| formula | system | method | remark | result |
|---|---|---|---|---|
| a-Ga2O3 | Ga atom (bonded to 5 O; 3.61 Å from the defect) at interstitial H (charge -1; as H on metal; nearest metals Ga at 1.7 Å, Ga at 1.8 Å, Ga at 2.6 Å, Ga at 3.2 Å and Ga at 3.4 Å) | LAK on r²SCAN geometries | such values missed their lab check; a learned potential made the glass; usually not the lowest form at this charge; the sign means little, as η is near 1 | nuclear quadrupole coupling constant C_Q of ⁷¹Ga 17.4 MHz |
| amorphous phase of InGaZnO4 (270 K/ps quench) | Ga atom (bonded to 4 O; 3.65 Å from the defect) at an O vacancy holding one H (charge +1; as H on metal; the missing O was bonded to 2 In and 2 Zn; nearest metals In at 1.9 Å, In at 2.4 Å, Zn at 2.8 Å, Zn at 2.8 Å and Zn at 3.0 Å) | r2SCAN meta-GGA | such values missed their lab check; a learned potential made the glass | nuclear quadrupole coupling constant C_Q of ⁷¹Ga 14.8 MHz; quadrupolar asymmetry parameter ηQ 0.59 |